Computed values

With rev-vdW-DF2, we obtain for O$_{3}$ adsorbed on bare θ-TaN(0001), ending in Ta (coverage 1.12 per nm², reacted: split into 3 × O (on Ta), 2 O-O bonds opened) (remark: the same calculation in r2SCAN+rVV10 missed its lab check; the surface is metastable, as it has a lower form) a reactive adsorption energy relative to the gas-phase molecule (negative = exothermic) of -17.89 eV.
Calculations on SiH2I2 adsorbed on bare anatase TiO2(101) (coverage 0.86 per nm², reacted: split into SiH2I (on O and Ti) and I (on Ti), 1 I-Si bond opened) with rev-vdW-DF2//r2SCAN+rVV10 (remark: not checked against measurements; other products may be lower) yield a reactive adsorption energy relative to the gas-phase molecule (negative = exothermic) of -1.37 eV.
With r2SCAN+rVV10, we obtain for MoOCl$_{4}$ adsorbate on a clean NiAl(110) substrate (coverage 1.08 per nm², reacted: split into MoOCl3 (on Al and Ni) and Cl (on Al and Ni), 1 Mo-Cl bond opened) (remark: this method missed its lab check; other products may be lower) a reactive adsorption energy relative to the gas-phase molecule (negative = exothermic) of -3.50 eV.
Calculations on SF$_{4}$ adsorbed on the clean, buckled-dimer Si(100)-p(2×2) surface (coverage 0.85 per nm², reacted: split into SF (on Si) and 3 × F (on Si), 3 S-F bonds opened) with HSE06-D3//r2SCAN+rVV10 (remark: the same calculation in r2SCAN+rVV10 missed its lab check; other products may be lower) yield a reactive adsorption energy relative to the gas-phase molecule (negative = exothermic) of -8.58 eV.
Calculations on NF$_{3}$/α-cristobalite SiO$_{2}$(101), surface groups: 2.4 OSiMe3 nm⁻² + 2.4 OH nm⁻² (coverage 0.61 per nm², reacted: split into CH3NF2 (with CH3 from the surface, unbound) and F (on Si), 1 F-N bond opened) with ωB97M-V//r2SCAN+rVV10 (remark: not checked against measurements; one of several forms of this termination; other products may be lower) yield a reactive adsorption energy relative to the gas-phase molecule (negative = exothermic) of -3.80 eV.
Calculations on AlMe3 adsorbed on GaN(0001), with three F for every four top Ga atoms (coverage 0.95 per nm², reacted: split into AlC2H6 (on F and Ga) and CH3 (on Ga), 1 Al-C bond opened) with ωB97M-V//r2SCAN+rVV10 (remark: not checked against measurements; the slab has an unscreened polarization field; counts from the monomer, though the vapour can be largely dimers; other products may be lower) yield a reactive adsorption energy relative to the gas-phase molecule (negative = exothermic) of -4.68 eV.
With rev-vdW-DF2//r2SCAN+rVV10, we obtain for clean monoclinic ZrO$_{2}$(-111) substrate after PCl$_{3}$ adsorption (coverage 0.75 per nm², reacted: split into PCl2 (on O and Zr) and Cl (on Zr), 1 P-Cl bond opened) (remark: not checked against measurements; other products may be lower) a reactive adsorption energy relative to the gas-phase molecule (negative = exothermic) of -2.66 eV.
Calculations on ZnMe2 adsorbed on bare Ge(100), with buckled dimers (p(2×2)) (coverage 0.78 per nm², reacted: split into ZnCH3 (on Ge) and CH3 (on Ge), 1 Zn-C bond opened) with r2SCAN+rVV10 (remark: this method missed its lab check; other products may be lower) yield a reactive adsorption energy relative to the gas-phase molecule (negative = exothermic) of -2.03 eV.
Calculations on SiMe2Cl2 adsorbed on bare C54-TiSi2(001) (coverage 0.64 per nm², reacted: split into SiC2H6Cl (on Si and Ti) and Cl (on Ti), 1 Si-Cl bond opened) with r2SCAN+rVV10 (remark: not checked against measurements; the thin slab distorts; the surface is metastable, as it has a lower form; other products may be lower) yield a reactive adsorption energy relative to the gas-phase molecule (negative = exothermic) of -2.27 eV.
With vdW-DF2, we obtain for ZnEt2 adsorbed on bare TiN(111), ending in Ti (coverage 0.68 per nm², reacted: split into ZnC2H5 (on Ti), C2H2 (on Ti) and 3 × H (on Ti), 1 Zn-C and 3 C-H bonds opened) (remark: the same calculation in r2SCAN+rVV10 missed its lab check; other products may be lower) a reactive adsorption energy relative to the gas-phase molecule (negative = exothermic) of -5.64 eV.
Calculations on H2O2 adsorbed on bare Mo(110) (coverage 0.89 per nm², reacted: split into 2 × OH (on Mo), 1 O-O bond opened) with rev-vdW-DF2 (remark: the same calculation in r2SCAN+rVV10 missed its lab check) yield a reactive adsorption energy relative to the gas-phase molecule (negative = exothermic) of -6.29 eV.
With rev-vdW-DF2//r2SCAN+rVV10, we obtain for Hf(NMe2)4 adsorbed on hydroxylated monoclinic HfO2(-111), with 2.3 terminal OH, 2.3 bridging OH and 2.3 H2O per nm² (coverage 0.76 per nm², reacted: split into HfC6H19N3 (with H from the surface, on Hf and O) and C2H7N (with H from the surface, unbound), 1 Hf-N bond opened) (remark: not checked against measurements; other products may be lower) a reactive adsorption energy relative to the gas-phase molecule (negative = exothermic) of -3.44 eV.
With r2SCAN+rVV10, we obtain for Si$_{2}$Cl$_{6}$ on hydroxylated wz-ZnO(10-10) (3.0 terminal OH, 3.0 bridging OH, 3.0 H$_{2}$O per nm²) (coverage 0.75 per nm², reacted: split into Si2Cl5 (on O) and Cl (unbound), 1 Si-Cl bond opened) (remark: not checked against measurements; other products may be lower) a reactive adsorption energy relative to the gas-phase molecule (negative = exothermic) of -2.06 eV.
With ωB97M-V//r2SCAN+rVV10, we obtain for AlMe2(OiPr) adsorbed on Si0.5Ge0.5(100)-(2×1), with one H on each dimer atom (coverage 0.82 per nm², reacted: its O on 1 Si, its Al on 1 Ge, inserted into a surface bond, and in the surface 1 Ge-Si bond opened) (remark: not checked against measurements; one random arrangement of the alloy; counts from the monomer, though the vapour can be largely dimers; other products may be lower) a reactive adsorption energy relative to the gas-phase molecule (negative = exothermic) of -1.35 eV.
Calculations on GaMe3 adsorbed on fluorinated bixbyite In2O3(111), with 10.1 F per nm² (coverage 0.56 per nm², reacted: split into GaC2H6 (on F) and CH3 (on In), 1 Ga-C bond opened) with ωB97M-V//r2SCAN+rVV10 (remark: not checked against measurements; one of several forms of this termination; other products may be lower) yield a reactive adsorption energy relative to the gas-phase molecule (negative = exothermic) of -2.49 eV.
Calculations on HBr adsorbed on amorphous InGaZnO4 with 6.9 OH per nm² (coverage 0.86 per nm², reacted: split into Br (on Ga) and H (on O), 1 Br-H bond opened) with ωB97M-V//r2SCAN+rVV10 (remark: not checked against measurements; one small patch, and a learned potential made the glass; the surface is metastable, as it has a lower form; other products may be lower) yield a reactive adsorption energy relative to the gas-phase molecule (negative = exothermic) of -2.09 eV.
Calculations on F2 adsorbed on a free monolayer of h-BN (coverage 0.74 per nm², reacted: split into F (on N) and F (on B), 1 F-F bond opened) with RPBE-D3//r2SCAN+rVV10 (remark: not checked against measurements; other products may be lower) yield a reactive adsorption energy relative to the gas-phase molecule (negative = exothermic) of -1.43 eV.
With rev-vdW-DF2//r2SCAN+rVV10, we obtain for HF adsorbed on AlN(0001), with OH on three in four of the top Al atoms and H2O on the rest (coverage 1.00 per nm², reacted: split into F (unbound) and H (on O), 1 F-H bond opened) (remark: not checked against measurements; the slab has an unscreened polarization field; the surface is metastable, as it has a lower form; other products may be lower) a reactive adsorption energy relative to the gas-phase molecule (negative = exothermic) of -0.93 eV.
Calculations on SiH$_{2}$I$_{2}$ adsorption on clean Ia-3 Y$_{2}$O$_{3}$(111) (coverage 0.52 per nm², reacted: split into SiH2I (on O and Y) and I (on Y), 1 I-Si bond opened) with RPBE-D3//r2SCAN+rVV10 (remark: not checked against measurements; other products may be lower) yield a reactive adsorption energy relative to the gas-phase molecule (negative = exothermic) of -3.69 eV.
With rev-vdW-DF2//r2SCAN+rVV10, we obtain for MoF6 adsorbed on β-Si3N4(0001) with 6.0 NH2 and 6.0 NH per nm² (coverage 0.67 per nm², reacted: split into MoNH2F5 (with NH2 from the surface, unbound) and F (on Si), 1 Mo-F bond opened) (remark: not checked against measurements; other products may be lower) a reactive adsorption energy relative to the gas-phase molecule (negative = exothermic) of -1.30 eV.
With RPBE-D3//r2SCAN+rVV10, we obtain for SiMe3(OMe) adsorbed on bare α-Al2O3(0001) (coverage 0.73 per nm², reacted: split into SiC3H9O (on Al and O) and CH3 (on Al), 1 Si-C bond opened) (remark: not checked against measurements; other products may be lower) a reactive adsorption energy relative to the gas-phase molecule (negative = exothermic) of -1.89 eV.
With r2SCAN+rVV10, we obtain for SiH$_{2}$Cl$_{2}$(ads) on clean Ta(110) (coverage 0.81 per nm², reacted: split into SiH (on Ta), H (on Ta) and 2 × Cl (on Ta), 1 Si-H and 2 Si-Cl bonds opened) (remark: this method missed its lab check) a reactive adsorption energy relative to the gas-phase molecule (negative = exothermic) of -6.51 eV.
With RPBE-D3//r2SCAN+rVV10, we obtain for OH adsorbed on hydroxylated rutile SnO2(110), with 4.7 terminal OH and 4.7 bridging OH per nm² (coverage 0.78 per nm², reacted: OH2 (with H from the surface, unbound)) (remark: not checked against measurements; depends on the slab's thickness; other products may be lower) a reactive adsorption energy relative to the gas-phase molecule (negative = exothermic) of -0.64 eV.
With rev-vdW-DF2, we obtain for Si$_{2}$H$_{6}$(ads) on clean Ti(0001) (coverage 0.84 per nm², reacted: split into Si2H2 (on Ti) and 4 × H (on Ti), 4 Si-H bonds opened) (remark: the same calculation in r2SCAN+rVV10 missed its lab check; the program warned about an electronic state) a reactive adsorption energy relative to the gas-phase molecule (negative = exothermic) of -7.11 eV.
Calculations on AlEt3 adsorbed on bare Co(0001) (coverage 1.19 per nm², reacted: split into AlC4H10 (on Co) and C2H5 (on Co), 1 Al-C bond opened) with r2SCAN+rVV10 (remark: this method missed its lab check; counts from the monomer, though the vapour can be largely dimers; other products may be lower) yield a reactive adsorption energy relative to the gas-phase molecule (negative = exothermic) of -2.30 eV.
With rev-vdW-DF2, we obtain for SiH$_{4}$ adsorbate on a clean IrO$_{2}$(110) substrate (coverage 0.83 per nm², reacted: split into SiH2 (on Ir and O), H (on O) and H (on Ir), 2 Si-H bonds opened) (remark: the same calculation in r2SCAN+rVV10 missed its lab check; the thin slab distorts; other products may be lower) a reactive adsorption energy relative to the gas-phase molecule (negative = exothermic) of -4.33 eV.
With RPBE-D3//r2SCAN+rVV10, we obtain for atomic O adsorbed on hydroxylated MgO(111), with 13.1 bridging OH per nm² (coverage 1.09 per nm², reacted: O2H (with OH from the surface, on Mg)) (remark: not checked against measurements; other products may be lower) a reactive adsorption energy relative to the gas-phase molecule (negative = exothermic) of -2.00 eV.
Calculations on RuCpEt(CO)2 adsorbed on Ru(0001), with a quarter layer of O in hcp hollows (2×2) (coverage 0.99 per nm², reacted: split into RuC7H5O2 (on Ru) and C2H5 (on Ru), 1 Ru-C bond opened) with rev-vdW-DF2 (remark: not checked against measurements; other products may be lower) yield a reactive adsorption energy relative to the gas-phase molecule (negative = exothermic) of -3.02 eV.
With rev-vdW-DF2, we obtain for SiH$_{2}$I$_{2}$(ads) on clean Cu(111) (coverage 1.14 per nm², reacted: split into SiH2I (on Cu) and I (on Cu), 1 I-Si bond opened) (remark: the same calculation in r2SCAN+rVV10 missed its lab check; other products may be lower) a reactive adsorption energy relative to the gas-phase molecule (negative = exothermic) of -2.17 eV.